## Sc4AlN5 in I4/m
DFT-HSE06 results
calculated direct gap E_g,dir: 2.265 eV

## Ge2S3Se in P-3m1
HSE06+D3(BJ) results
calculated direct gap E_g,dir: 1.206 eV
reciprocal of the direction-averaged inverse hole effective mass: 0.483 m₀

## Ba2SrCaO4 in P2/m
DFT-HSE06 results
calculated direct gap E_g,dir: 3.615 eV

## Ga3AlPAs3 in Pmm2
DFT-PBEsol results
calculated direct gap E_g,dir: 0.951 eV